Simulation summary

At the PBEsol on r²SCAN+rVV10 geometries level, anatase TiO<sub>2</sub>:In,Li (1 In replacing Ti, 1 interstitial Li, 16-formula-unit cell) (most favorable arrangement found, cell and ions relaxed, space group Pm, axes referred to ideal anatase, a ≤ b) (remark: not checked against measurements; functionals give different space groups) shows a mean Born effective charge of In along a of 3.84 e, a mean Born effective charge of In along b of 3.85 e, a mean Born effective charge of In along c of 3.83 e, a mean Born effective charge of Ti along a of 6.43 e, a mean Born effective charge of Ti along b of 6.39 e and a mean Born effective charge of Ti along c of 5.61 e.